According to TM, a neutral Ga-on-In antisite (site 5 of 5) in In₅GaP₃As₃ (Pm) (calculated in a cell of 24 atoms) has a theoretical E_LUMO − E_HOMO of 0.154 eV.
At the PBEsol level, Os substituting for Fe in HfCrFeAl (F-43m) (1 in 8) shows a total spin magnetic moment of the cell of 24 μ_B and a maximum spin magnetic moment on a single atom of 2.586 μ_B.
According to MACE-MPA-0 (machine-learned potential), a neutral Ag-on-Mn antisite in MnPt₂Ag (P4/mmm) (32 atoms per supercell, pure elements as reference) has a defect formation energy of 1.14 eV.
At the r2SCAN level, Mn₄Co₃Ni(100) surface (I4/mmm) (8.0 Å thick film) shows a N(E) within ~0.2 eV of EF of 0.478 states/eV per atom, a spin polarisation in the vicinity of the Fermi level of 6.56 % and a maximum spin magnetic moment on a single atom of 3.761 μ_B.
According to HISS, a Se atom occupying a Sb lattice site (8-fold site) in BaSnZnSb₂ (Cc) (1 in every 12 substituted) has a N(E) within ~0.4 eV of EF of 0.131 states/eV per atom.
According to r2SCAN, a Zr atom occupying a vanadium lattice site in VSiSb (P4/nmm) (1 in every 8 substituted) has a N(E) within ~0.4 eV of EF of 0.304 states/eV per atom.
According to MACE-MPA-0 (machine-learned potential), a neutral vacancy on the In sublattice (next to 2 In and 10 Ti) in Ti₅In₃ (Cmmm) (32-atom supercell, In-rich conditions) has a defect formation energy of 2.55 eV.
According to r2SCAN+SOC, Hf3ZrC2N2 (R3m) has a N(E) within ~0.4 eV of EF of 0.221 states/eV per atom.